Task: estimate the r²SCAN result for a complex of a P-for-Ge substitution and the O interstitial (P_Ge–Oᵢ) in zinc-blende SiGe (an ordered alloy, charge +1, Cs symmetry, local vibrational mode: the 7th highest of 7, in a phonon gap) (remark: its lab check passed, but had no case like this).
Answer: harmonic wavenumber 254 cm⁻¹ and harmonic LVM frequency with the defect's ¹⁶O replaced by ¹⁸O 254 cm⁻¹